First-principles data

We ran PBE0-D3(BJ)//ωB97X-D3(BJ) on the gas-phase dissociation SO2Cl → SO2 + Cl (remark: not checked against measurements) and found that its bond cleavage energy at 0 K is 0.75 eV.
We ran ωB97M-V//ωB97X-D3(BJ) on the gas-phase dissociation Ti(SiH3)Cl3 → TiCl3 + SiH3 (remark: not checked against measurements) and found that its bond cleavage energy at 0 K is 1.60 eV.